{"compound": "Ru (0001), bare", "system": "reaction Ru(acac)2(CO)2 → Ru(acac)2(CO)* + CO* (Ru(acac)2(CO)2 = bis(acetylacetonato)dicarbonylruthenium) at a full inhibitor layer of bis(dimethylamino)dimethylsilane (bound by SiMe2(NMe2)2 → SiC6H17N2* + ½ H2; 1.9 per nm²), less one molecule per cell,, cell footprint 1.57 nm²", "method": "r²SCAN+rVV10", "q_Bader of the reacting C atom at the transition state [e]": 0.78}